{"compound": "P4_12_12 SiO2(001) covered by Cmcm ZrSi2(010)", "method": "r2SCAN+rVV10 with HSE06 band edges", "remark": "this method failed a lab check: a barrier's change between two metals on one substrate", "electron barrier height [eV]": 3.10, "hole barrier height [eV]": 4.45}
{"compound": "GaN/a-Zr0.9Ta0.1O2.05 interface", "method": "r2SCAN with hybrid band edges", "remark": "a learned potential made the glass; this method failed a lab check: barrier for electrons", "CBO (Zr0.9Ta0.1O2.05 relative to GaN) [eV]": 1.276}